Q: What does r2SCAN give for trigonal ordered Cd0.625Hg0.375S (P3m1) (P3m1 configuration, 25% heteroatomic pairs)?
A: The onset of strong absorption (10 per μm) is 2.568 eV, the reflectance at 589 nm is 20.52 %, the refractive index at 589 nm is 2.615, the extinction coefficient at 589 nm is 0.306, the refractive index at 193 nm is 2.493 and the extinction coefficient at 193 nm is 1.110.

Q: What does r2SCAN give for CuAu-ordered copper indium sulfide (uniaxially strained by +0.5% along [110])?
A: The onset of strong absorption (10 per μm) is 1.924 eV, the reflectance at 589 nm is 26.11 %, the refractive index at 589 nm is 2.914, the extinction coefficient at 589 nm is 0.673, the refractive index at 193 nm is 2.109 and the extinction coefficient at 193 nm is 1.998.
Measurements on unstrained CuInS2 (chalcopyrite, I-42d) find a refractive index of 2.6.

Q: What does rev-vdW-DF2 give for 2H-tungsten telluride (uniaxially strained by +1.5% along [11-20]) (remark: doubtful)?
A: The onset of strong absorption (10 per μm) is 1.358 eV.

Task: estimate the r2SCAN result for chalcopyrite CuBSe2.
Answer: onset of strong absorption (10 per μm) 2.713 eV, reflectance at 589 nm 29.86 %, refractive index at 589 nm 3.410, extinction coefficient at 589 nm 0.002, refractive index at 193 nm 2.717 and extinction coefficient at 193 nm 1.726